r2SCAN+rVV10 gives Sr6TeSe5 in C2/m a conduction-band effective mass of 0.39 m_e. r2SCAN+rVV10 predicts that La5BiS4 in C2/m has a per-atom electron population of the occupied La(5d) states of 2.1, a per-atom electron population of the occupied La(4f) states of 0.2, an occupied La 4f band center relative to the Fermi level of -2.28 eV, a per-atom electron population of the occupied Bi(6s) states of 1.5, an occupied Bi 6s band center relative to the Fermi level of -10.87 eV and a per-atom electron population of the occupied Bi(6p) states of 3.6. r2SCAN+U+rVV10 predicts that Rb2KCrI6 in R-3 has a magnetization of 0.084 T. r2SCAN predicts that Ca3IrAg2 in Cmmm has a mean Bader effective charge Q_B of Ca of 1.32 e, a mean Bader effective charge Q_B of Ir of -1.93 e and a mean Bader effective charge Q_B of Ag of -1.01 e. r2SCAN+U shifted to the HSE06 gap gives Fe4OF7 in P2_1 a refractive index in the long-wavelength limit of 1.70, an optical dielectric constant of 2.89, a real part of the complex refractive index at 589 nm of 1.76, a birefringence in the long-wavelength limit of 0.140, a Δn at 589 nm of 0.230 and a direct optical absorption onset E_onset at 1 μm⁻¹ of 2.16 eV. r2SCAN gives MgIn2GeN4 in I-42m a valence-band separation E_v1 − E_v2 of 0.00 eV. r2SCAN predicts that Cu2NiSiS4 in Fmm2 has a C11 of 145 GPa, a C12 of 41.0 GPa, a C13 of 68.1 GPa, a C22 of 169 GPa, a C23 of 68.7 GPa and a C33 of 119 GPa. r2SCAN predicts that Sr2Sn3O8 in C2/m has a principal component of the electric field gradient at the strontium site of -6.21 ×10²¹ V/m², an EFG asymmetry (Sr) of 0.37, a size of the Sr NMR quadrupolar coupling C_Q of 45.8 MHz and a maximum strontium nuclear quadrupole resonance (NQR) frequency of 7.55 MHz. r2SCAN+rVV10 shifted to the HSE06 gap predicts that Ba2ZnBiSb in Cmc2_1 has a n_a(589 nm) of 4.35, a n (E ∥ b, λ = 589 nm) of 4.11 and a n_c(589 nm) of 4.38. r2SCAN predicts that B82-Zr2Al in P63/mmc has a C11 of 187 GPa, a C12 of 93.7 GPa, a C13 of 52.0 GPa, a C33 of 201 GPa and a C44 of 63.5 GPa. r2SCAN gives Fe2Sb3Te in Pm a magnetization of 0.006 T and a P(E_F) of -23 %. r2SCAN predicts that VFeCoSi in F-43m has a mean V Bader volume of 8.9 Å³, a mean Fe Bader volume of 11.6 Å³, a mean Co Bader volume of 11.3 Å³ and a mean Si Bader volume of 12.4 Å³. r2SCAN predicts that ordered Hf0.75Ti0.25Fe in P4/mmm has a Drude plasma frequency of 3.14 eV, a Fermi-surface rms average of v_F of 5.01 ×10⁵ m/s, a product of electrical resistivity ρ and carrier mean free path λ of 26.0 ×10⁻¹⁶ Ω m², a min. plasma freq. of 2.70 eV, a maximum plasma frequency of 3.34 eV and an electrical resistivity times electron mean free path (ρ·λ) for transport along the best axis of 22.8 ×10⁻¹⁶ Ω m². HSE06 predicts that TlScP2S6 in Fdd2 has a theoretical band gap E_g of 3.28 eV. r2SCAN gives CuInBi in F-43m a Drude plasma frequency of 7.74 eV, a Fermi-surface rms average of v_F of 11.2 ×10⁵ m/s and a product of electrical resistivity ρ and carrier mean free path λ of 9.66 ×10⁻¹⁶ Ω m². r2SCAN shifted to the HSE06 gap + spin-orbit coupling predicts that AcBiOS2 in P4/nmm has a refractive index in the long-wavelength limit of 3.62, an optical dielectric constant of 13.1, a real part of the complex refractive index at 589 nm of 3.73, a birefringence in the long-wavelength limit of 1.213, a Δn at 589 nm of 1.058 and a direct optical absorption onset E_onset at 1 μm⁻¹ of 0.79 eV.